DFT results

Lu4CS3 in Cmmm was studied in BLYP (remark: doubtful: it includes the strain energy of another functional's geometry), where its energy of formation equals -1.73 eV per atom. Ni2Ta2GeSi in Pmc2_1 was studied in hybrid DFT (HSE06), where its energy of formation equals -0.64 eV per atom. Within DFT (PBEsol), AgPd3Nb2 in P4mm is found to have an energy of formation of -0.22 eV per atom. Within TM, Ba2Ir4In3Ga in P-4m2 is found to have an energy of formation of -0.17 eV per atom.